compound; symmetry; system; theory; result
Nb3AsP2; Cm; Cm ordering, 42% unlike pairs; PET-OMAD-S (machine-learned potential); "GH 88.10 GPa; E_VRH 225.4 GPa; Poisson's ratio νH in the Hill approximation 0.279; longitudinal acoustic velocity (polycrystalline average) 6.348 km s⁻¹; aggregate shear-wave velocity VS 3.513 km s⁻¹; elastic Debye temperature θD 461.3 K"
LiKH2Te2; Pm; uniaxial [001] strain of -1.6%; DFT-PBE; "unit-cell edge length a 4.811 angstrom; b 5.243 angstrom; cell length c 7.057 angstrom; density ρ 2.929 g/cm3; nearest-neighbor distance averaged over all atoms 2.024 angstrom; smallest first-neighbour distance of lithium 2.341 angstrom"
HfRu2N3; P-3m1; -; PBE+rVV10L; ΔEf -0.3 eV per atom
Sb2Se2Te; R3m; -; r²SCAN+D4; calculated energy band gap 0.3 eV
Mo3Sb2; R-3m; -; DFT-PBEsol; calculated energy band gap 0.0 eV
CdZn2S2Se; Imm2; on the lattice of MgZn2S2Se; HSE06@PBE; calculated smallest valence-to-conduction band gap at the same k-point 2.336 eV
alpha-Ge3N4; -; +4.5% biaxial (0001) strain at constant perpendicular cell length; mBJ; calculated smallest valence-to-conduction band gap at the same k-point 2.575 eV
Mg2VAu5B2; P4/mbm; -; DFT-PBE; "unit-cell edge length a 9.753 angstrom; cell length c 3.282 angstrom"